{"compound": "InGaZnO₄ in the amorphous state", "system": "O atom (bonded to 1 Ga and 2 Zn; 2.76 Å from the defect) at interstitial H (charge -1; as a hydroxyl; nearest metals Zn at 2.5 Å, Ga at 2.7 Å, Zn at 2.7 Å, In at 2.8 Å and Zn at 2.8 Å)", "method": "r²SCAN", "remark": "not checked against measurements; a learned potential made the glass; metals trap two of the electrons, and in HSE06 such forms are almost never as stable as charge +1; includes a lasting rearrangement of the glass; without the cell's charged background, about 0.2 eV higher per unit of positive charge; with the core hole its sign may differ", "initial-state O 1s binding energy relative to the average for oxygen in the defect-free film [eV]": -0.29, "O 1s binding energy shift in the initial-state approximation, relative to the same atom without the defect [eV]": 0.18}